Ca₈Rh₂Ge in Cm, monoclinic; r²SCAN; ΔE_f -0.31 eV atom⁻¹
Ca₃Pt₂Ge₄ in C2/m, monoclinic; r²SCAN; avg. Bader vol. (Ca) 13.8 Å³; avg. Bader vol. (Pt) 27.4 Å³; avg. Bader vol. (Ge) 23.5 Å³
La₄Cu₂Sn₅ in C2/m, monoclinic; r²SCAN; first-neighbor distance r(Cu–Sn) 2.65 Å; first-neighbor distance r(La–Sn) 3.25 Å
BaAg(SeO3)2 in C2/c; r²SCAN; energy offset ΔE to the next same-spin valence band 0.08 eV
LaTi4Se8 in R-3m; HSE; magnitude of the largest Ti magnetic moment within atomic spheres 0.81 μB
C₁₆H₁₈Cu₄I₄N₆ in P-1, triclinic; r2SCAN+rVV10 shifted to the HSE06 gap; n(0) 2.04; ion-clamped dielectric constant 4.16; real part of the complex refractive index at 589 nm 2.14; birefringence in the long-wavelength limit 0.297; Δn at 589 nm 0.652; direct absorption edge (α = 1 μm⁻¹) 1.88 eV
Mg₃Rh₂Pd in Cmmm, orthorhombic; r²SCAN; ΔE_f -0.58 eV atom⁻¹
MnSc₂HfS₆ in R3, rhombohedral; r²SCAN; ∂E_g/∂p -37.5 meV/GPa; calculated hydrostatic deformation potential of the gap (dE_g/dlnV) 3.15 eV; calculated change in the smallest direct energy gap per unit volumetric strain 3.75 eV; d ln μ/d ln V of the magnetic moment μ 0.10; hydrostatic bulk modulus 83.9 GPa